Formula & Symmetry & Method & Reflectance at a wavelength of 450 nm [%] & Reflectance at a wavelength of 550 nm [%] & Reflectance at a wavelength of 633 nm [%] & Reflectance at a wavelength of 650 nm [%] \\
\hline
La$_{2}$Mg$_{5}$Ag$_{5}$ & Pmmm, #47 & r2SCAN & 51 & 66 & 71 & 72 \\
Ca$_{2}$YSe$_{3}$ & Immm, #71 & r²SCAN+rVV10 & 13 & 7 & 4 & 3 \\
Ti$_{4}$FeCo & P4/mmm, #123 & r2SCAN & 52 & 56 & 56 & 57 \\
NiIrSe$_{4}$ & P2/m, #10 & r²SCAN+rVV10 & 41 & 55 & 58 & 58 \\
MgZr5Al3 & P63/mcm & r2SCAN & 52 & 54 & 50 & 50 \\
Sc$_{3}$Ni$_{2}$Sn$_{4}$ & C2/m, #12 & r2SCAN & 50 & 49 & 48 & 48 \\
HfPd4Pt4 & I4/mmm & r2SCAN & 55 & 58 & 61 & 61 \\
CoCrN$_{2}$ & R3m, #160 & r2SCAN & 47 & 49 & 50 & 49 \\